{"compound": "perovskite CaTiO3 with 1 Y for Ti and 1 Ta for Ti in 8 formula units", "system": "lowest arrangement found, stress-free, space group P1, pseudocubic axes a ≤ b ≤ c", "method": "LDA", "remark": "the same calculation in PBEsol on the r2SCAN+rVV10 structure missed its lab check", "optical dielectric constant ε_opt (E ∥ a)": 5.67, "bb component of the electronic dielectric tensor": 5.68, "ε_∞ along c": 5.51}
{"compound": "non-crystalline SiO2 with 4.1 surface OH groups per square nanometer", "system": "reaction O-H* + Si(nPr)Cl3 → O-Si(nPr)Cl2* + HCl (Si(nPr)Cl3 = trichloro(propyl)silane), 1.45 nm² cell, gas at 10 Pa", "method": "transition-state theory on rev-vdW-DF2//r2SCAN+rVV10", "remark": "this method missed its lab check on sticking probabilities; one patch of a glass that a learned potential made; the slab has a lower form", "log10(net TOF / s⁻¹) at 150 °C, without competing reactions": -9.3, "log10(net TOF / s⁻¹) at 250 °C, without competing reactions": -8.0, "log10(net TOF / s⁻¹) at 350 °C, without competing reactions": -7.0, "log10(net TOF / s⁻¹) at 450 °C, without competing reactions": -6.3}